Simulation summary

We ran r2SCAN meta-GGA on an O atom (bonded to 1 In, 1 Ga and 2 Zn; 2.84 Å from the defect) at an O vacancy (charge 0; the missing O was bonded to 3 In and 1 Ga; nearest metals In at 2.2 Å, Ga at 2.2 Å, In at 2.4 Å, In at 2.8 Å and In at 3.0 Å) in low-density a-InGaZnO₄ (ρ = 5.53 g/cm³) (remark: not checked against measurements; a learned potential made the glass; with the core hole its sign may differ) and found that its initial-state chemical shift of the O 1s binding energy from its mean in the defect-free film is 0.31 eV and its initial-state oxygen 1s core-electron binding energy minus that of the same atom without the defect is 0.53 eV.